Computed values

Compound; Case; Method; Remark; Result
reaction Ru(PhEt)(chd)* → Ru(PhEt)* + chd* on Ru(0001) precovered with 1.3 PhEt per nm²; 1.59 nm² cell, PhEt: ethylbenzene, chd: 1,3-cyclohexadiene; harmonic transition-state theory on rev-vdW-DF2; "this method missed its lab check on clean surfaces' barriers; the path may rise further; only an estimate, as no saddle converged; may be too fast, as any rise to the separated fragments isn't counted"; "log10 of the forward rate constant in s⁻¹ (200 °C) 3.5; log10 of the forward rate constant in s⁻¹ (300 °C) 5.0; log10 of the forward rate constant in s⁻¹ (400 °C) 6.0"
reaction MoO2(CH3C(O)CHC(CH2)O)(acac)* → MoO2(acac)* + CH3C(O)CHC(CH2)O* on Mo(111); acac: acetylacetonate; harmonic transition-state theory on RPBE//rev-vdW-DF2; -; "log10 of the forward rate constant in s⁻¹ (200 °C) 8.9; log10 of the forward rate constant in s⁻¹ (300 °C) 9.7; log10 of the forward rate constant in s⁻¹ (400 °C) 10.3; log10 of the backward rate constant in s⁻¹ (300 °C, per site at unit coverages) 4.9"